1. (20-1)-oriented Co<sub>3</sub>Ge<sub>4</sub> surface in C2/m, monoclinic, top layer Ge, then Ge and Co: r²SCAN E<sub>surf</sub> 1.4 J/m2
2. (100)-oriented K<sub>2</sub>Co(HPO<sub>3</sub>)<sub>2</sub>·2H<sub>2</sub>O surface in C2/m, monoclinic, top layer H, then K: r2SCAN+U E<sub>surf</sub> 0.2 J/m2
3. (001)-oriented Sr<sub>2</sub>Ga<sub>2</sub>S<sub>5</sub> surface in Pbca, orthorhombic, top layer S, then Sr: r²SCAN E<sub>surf</sub> 0.7 J/m2
4. (112)-oriented magnesium chromate surface in Cmcm, orthorhombic, top layer O, then O, O and CrO: r²SCAN E<sub>surf</sub> 0.6 J/m2
5. WGe2 in I4/mmm, (101) surface, ending in Ge over W: r²SCAN E<sub>surf</sub> 1.5 J/m2
6. (110)-oriented Co<sub>4</sub>SnS<sub>8</sub> surface in F-43m, cubic, top layer half a plane of S, then Co, half a plane of S and Co<sub>2</sub>SnS<sub>4</sub>: r²SCAN E<sub>surf</sub> 0.6 J/m2
7. (110)-oriented Sc<sub>5</sub>SiTe<sub>4</sub> surface in I4/m, tetragonal, top layer Te, then Sc and Te: r²SCAN E<sub>surf</sub> 0.5 J/m2
8. (110)-oriented CaNiSi<sub>2</sub>O<sub>6</sub> surface in C2/c, monoclinic, top layer O (out of SiO<sub>2</sub>), then SiO (out of SiO<sub>2</sub>) and O: r2SCAN+U E<sub>surf</sub> 1.1 J/m2